formula; space group; system; functional; result
rhombohedral Nb3B2C2; #166; spin-orbit: if heavy; DFT (r2SCAN); "logarithmic moment ω_log of the Eliashberg spectral function at the r2SCAN level, after any spin-orbit correction 29.1 meV; clean-limit London penetration depth (r2SCAN, with any spin-orbit correction) 46 nm; r2SCAN superconducting coherence length in the clean limit, including any spin-orbit correction 126 nm; relative width of the superconducting gap distribution on the Fermi surface in r2SCAN, with any spin-orbit coupling correction 48 %; electron–phonon coupling constant times mean square phonon energy (r2SCAN, including any spin–orbit correction) 997 meV²"
K3SrSi8; P6/mmm; -; DFT (r2SCAN); "transparency bandwidth above the lowest plasmon energy 0.51 eV; bandwidth of hyperbolic dispersion 0.72 eV; chroma C* 38; L* 46; a* 33; b* -18"